SrAg3Al2 (space group P6/mmm) by r2SCAN → bulk elastic modulus 73 GPa
Ba2AuN (space group R3m) by r2SCAN → D_calc 7.181 g cm⁻³, mean nearest-neighbour distance 2.928 Å, unit-cell parameter a 4.045 Å, c lattice constant 23.77 Å, shortest Au–X distance (X any atom) 3.394 Å
Np2Pt2Sn (space group P4/mbm) by PBEsol → density of electronic states g(E) within roughly 0.2 eV on either side of the Fermi level 3.121 states/eV per atom, spin polarization near EF 80.27 %, maximum local spin moment 3.275 μB
Ag2Zn3Al3 (space group R32) by r2SCAN+SOC → V/N 15.8 Å³ per atom
HfSnS2Te2 (space group Imma), -1.2% (001) biaxial strain by r2SCAN → unit-cell parameter a 7.754 Å, b-axis length 7.982 Å, c lattice constant 10.76 Å, D_calc 6.147 g cm⁻³, mean nearest-neighbour distance 2.663 Å, d_min(Te–first shell) 2.891 Å
ZrSi3CGe3 (space group P3m1) by PET-OMAD-S (machine-learned potential) → V/N 19.6 Å³ per atom
BeHgZn3Se5 (space group Imm2) by PBEsol → vt (polycrystal) 2.145 km/s, elastic-constant Debye temperature TD 253.4 K
TlCrF6 (space group R-3), +0.75% biaxial strain in the (0001) plane by PBEsol → magnetization M 0.38 Bohr magnetons per atom
Mo3VS8 (space group P-6m2) by rev-vdW-DF2 → density of electronic states g(E) within roughly 0.4 eV on either side of the Fermi level 0.178 states/eV per atom, spin polarization near EF -14.17 %, maximum local spin moment 0.646 μB
Au5Al2 (space group C2/c) by PBEsol (remark: doubtful: two programs disagree under PBEsol) → index of refraction n for 193 nm light 1.591
InGa6P4Sb3 (space group Cm), +1.5% uniaxial deformation along [010] by mTASK → theoretical direct band gap 0.944 eV
ordered YGa0.5Al0.5N2 (space group C2/m), +0.5% uniaxial deformation along [010] by PET-OMAD-S (machine-learned potential) → ΔE vs. the undeformed cell 0.113 meV per atom, σ_uniaxial (tensile > 0) 0.644 GPa
ordered Cd0.8Hg0.2Se0.2Te0.8 (space group I4mm) by LDA → formation energy from the elements -0.25 eV per atom
Ge2H4O2SSe (space group Pc), at p = 2 GPa by rVV10 → theoretical band-gap energy 1.84 eV
CdZn3GeO6 (space group R3m) by r2SCAN → D_calc 6.051 g cm⁻³, mean nearest-neighbour distance 1.975 Å, unit-cell parameter a 3.267 Å, c lattice constant 42.51 Å, mean bond length between the Ge site and its 7 nearest neighbours 2.055 Å
Ca2MgSbBi (space group Cmc21) by r2SCAN → V/N 30.7 Å³ per atom
MnMoP2 (space group P63/mmc) by r2SCAN → magnetization M 0.61 Bohr magnetons per atom
Pb4Hf3O10 (space group I4/mmm) by LAK → directionally averaged hole effective mass (harmonic mean) 0.674 mₑ
Zr5NbC5 (space group C2/m) by optB88-vdW → density of electronic states g(E) within roughly 0.4 eV on either side of the Fermi level 0.343 states/eV per atom
TiTa15 (space group Pm-3m) by r2SCAN → V/N 18.0 Å³ per atom
Pd8In (space group I4/mmm) by PET-OMat-S (machine-learned potential) → elastic modulus C44 61.00 GPa, ν (Hill average) 0.380, longitudinal wave velocity of the polycrystalline aggregate 4.176 km/s, vt (polycrystal) 1.836 km/s, elastic-constant Debye temperature TD 246.0 K
CaLaGaSi (space group Amm2) by vdW-DF3-opt1 → density of electronic states g(E) within roughly 0.2 eV on either side of the Fermi level 0.477 states/eV per atom, average vF 3.021 10⁵ m/s
copper(II) fluoride (CuF2) (space group Cmce) by optB88-vdW (remark: not the ground state; doubtful: the run may have ended in a false, metastable or unconverged electronic or spin state) → magnetization M 0.00 Bohr magnetons per atom
Mg2CdS2Te (space group Cmc21) by GLLB-SC (remark: doubtful) → directionally averaged hole effective mass (harmonic mean) 2.233 mₑ